First-principles data

1. TaNb$_{2}$MoW$_{12}$ (Fmmm), under 4 GPa pressure: DFT-HSE06 calculated VBM–CBM gap 0.00 eV
2. IrTi$_{7}$ (Fm$\bar{3}$m): LAK (remark: doubtful: it includes the strain energy of another functional's geometry) formation energy -0.10 eV/atom
3. La$_{2}$Pt$_{4}$InPb$_{3}$ (P$\bar{4}$m2): MS2 (remark: doubtful) optical reflectance for 589 nm light 54.32 %, k at 589 nm 3.014
4. SbOBr (P4/nmm): rev-vdW-DF2 average volume per atom 20.0 Å³ per atom
5. ordered InP$_{0.5}$As$_{0.5}$ (P$\bar{4}$m2): GFN1-xTB (tight binding) wavenumber of the lowest-lying optical phonon at the Brillouin zone centre (negative if imaginary) 20.69 1/cm
6. Pt$_{6}$Al$_{8}$Si (R$\bar{3}$), using the Pt$_{6}$Ga$_{8}$Si cell parameters: DFT-HSE06 density of states N(E) averaged over approximately E$_{F}$ ± 0.4 eV 0.155 states/eV per atom
7. Fe$_{4}$Co$_{5}$ (I4/mmm): MACE-MPA-0 (machine-learned potential) stiffness matrix element C44 132.5 GPa, polycrystalline Poisson's ratio ν (Hill average) 0.316, aggregate compressional wave velocity V$_{P}$ 6.280 km/s, transverse sound velocity v$_{t}$ of the polycrystalline aggregate 3.258 km/s, elastic-constant Debye temperature T$_{D}$ 479.4 K
8. Tl$_{2}$TeCl$_{4}$I$_{2}$ (I4/m): DFT-r2SCAN calculated direct band gap 2.431 eV
9. ScNbZr$_{2}$Ti$_{4}$As$_{4}$ (Amm2): DFT-r2SCAN average volume per atom 17.3 Å³ per atom
10. S (C2/c), under 6 GPa pressure: HSE06+D3 longest S bond length in the first coordination shell 2.049 angstrom, volumetric change -28.19 %
11. Ru$_{4}$CoAl$_{5}$ (P4/mmm): MACE-MPA-0 (machine-learned potential) shear modulus (VRH average) 118.3 GPa, VRH-averaged elastic modulus E 293.7 GPa, stiffness matrix element C11 343.0 GPa, stiffness matrix element C12 110.4 GPa, stiffness matrix element C13 110.4 GPa, stiffness matrix element C33 353.6 GPa
12. YScMg$_{6}$ (P4/mmm): DFT-PBEsol formation energy -0.05 eV/atom
13. ScPtAuCu (Pmmm), +0.75% biaxial strain in the (001) plane: PBEsol+SOC calculated VBM–CBM gap 0.00 eV
14. ordered In$_{0.375}$Ga$_{0.625}$As (R3m), under 4 GPa pressure: DFT-HSE06 calculated VBM–CBM gap 0.90 eV
15. Nb$_{2}$PtNi (P2$_{1}$/m), using the Hf$_{2}$PtNi cell parameters: mBEEF density of states N(E) averaged over approximately E$_{F}$ ± 0.2 eV 1.074 states/eV per atom
16. Mg$_{3}$Y$_{2}$Co$_{2}$ (C2/m): DFT-PBEsol density of states N(E) averaged over approximately E$_{F}$ ± 0.2 eV 0.770 states/eV per atom
17. Sr$_{3}$Ga$_{3}$Ge$_{2}$TaO$_{14}$ (P321), (0001) biaxial strain, ε = +3%: DFT-PBEsol average volume per atom 14.0 Å³ per atom
18. C8H6Br4 (P-1): HSE06+D3 calculated VBM–CBM gap 4.12 eV
19. V2Ti4C3N3 (P3m1): DFT-PBEsol average volume per atom 9.5 Å³ per atom
20. MgCdHg2Te4 (P3m1): MACE-MPA-0 (machine-learned potential) B$_{0}$ 33 GPa
21. Hf$_{2}$ZrN$_{2}$ (R3m): DFT-PBEsol formation energy -1.63 eV/atom
22. AlBiPd6 (Amm2): DFT-HSE06 (remark: doubtful: it includes the strain energy of another functional's geometry) formation energy -0.62 eV/atom
23. V3SnC (Cmcm): PET-OMAD-S (machine-learned potential) wavenumber of the lowest-lying optical phonon at the Brillouin zone centre (negative if imaginary) 99.79 1/cm
24. VFeNi$_{2}$ (P4/mmm), (001) biaxial strain, ε = +1%: DFT-PBEsol (remark: doubtful) density of states N(E) averaged over approximately E$_{F}$ ± 0.2 eV 0.822 states/eV per atom, avg. Fermi velocity v$_{F}$ 1.870 10⁵ m/s, spin polarisation of the electronic states near the Fermi level -88.94 %, highest spin moment of any atom 1.565 Bohr magnetons, strain-induced change in total energy 1.926 meV atom⁻¹, ⟨σ$_{∥}$⟩ (tension positive) 2.972 GPa
25. Ga2TeSe4 (I4/m), +1% uniaxial strain along [001]: PET-MAD-S 1.6 (machine-learned potential) strain-induced change in total energy 0.613 meV atom⁻¹, longitudinal stress in uniaxial tension (+) or compression (−) 0.726 GPa
26. NbTe$_{4}$ (P4/mcc): DFT-HSE06 calculated VBM–CBM gap 0.00 eV; vs measured: band gap 0 eV (metallic, no gap)
27. KO3Br (P21/m): DFT-PBEsol density 3.014 g/cm3, mean nearest-neighbour distance 1.895 angstrom, lattice parameter a 4.446 angstrom, b 6.029 angstrom, lattice constant c 7.207 angstrom, conventional unit-cell parameter β 107.8 °; vs measured: KO3Br (hexagonal, R3m): density 3.27 g/cm³ (298 K)
28. CsCl-type ReAl, using the MnAl cell parameters: PBEsol+SOC density of states N(E) averaged over approximately E$_{F}$ ± 0.2 eV 1.013 states/eV per atom
29. Hf$_{2}$TiS$_{6}$ (C2/m): r2SCAN+D3(BJ) formation energy -1.78 eV/atom
30. FeCoPd$_{4}$Ni$_{10}$ (C2/m), uniaxially strained by +1% along [010]: DFT-PBEsol longest Ni bond length in the first coordination shell 2.630 angstrom, strain averaged over the two transverse directions -0.332 %
31. AuCuFe$_{2}$O$_{4}$ (P$\bar{6}$m2), (0001) biaxial strain, ε = +1.2%: DFT-PBEsol (remark: doubtful: it relaxed to a cell whose proportions differ from the given one's by over 8%) density of states N(E) averaged over approximately E$_{F}$ ± 0.2 eV 0.897 states/eV per atom, spin polarisation of the electronic states near the Fermi level -93.33 %, highest spin moment of any atom 0.991 Bohr magnetons, strain-induced change in total energy 2.110 meV atom⁻¹, ⟨σ$_{∥}$⟩ (tension positive) 2.767 GPa
32. Mg$_{2}$TiSiN$_{4}$ (Pmn2$_{1}$), (001) biaxial strain, ε = +1%: DD-RSH-CAM calculated direct band gap 5.097 eV